DFT results

With rev-vdW-DF2, we obtain for CH3C(N)NH2 on the Al/Co-terminated (110) surface of CoAl a d(C_ads–Co_surf), shortest of 2.04 Å, a d(N_ads–Al_surf), shortest of 1.88 Å, a d(N_ads–Co_surf), shortest of 1.91 Å, a maximum C-H bond length within the adsorbate of 1.11 Å, an adsorbate C–C bond length of 1.51 Å and a maximum C-N bond length within the adsorbate of 1.48 Å.
With r2SCAN+rVV10, we obtain for Ru(acac)3 adsorbed on bare Co(0001) (coverage 0.68 per nm², intact) a length of the shortest adsorbate-to-surface C-Co bond of 1.99 Å, a length of the shortest adsorbate-to-surface O-Co bond of 1.94 Å, a largest change in ruthenium-oxygen bond length on adsorption of 0.143 Å, a largest change in carbon-oxygen bond length on adsorption of 0.126 Å and a largest change in d(C–C) from the free to the adsorbed molecule of 0.062 Å.